Calculated properties

We ran rVV10 on alpha-NSe (at a pressure of 1 GPa) and found that its wavenumber of the lowest-lying optical phonon at the Brillouin zone centre (negative if imaginary) is 42.73 cm-1.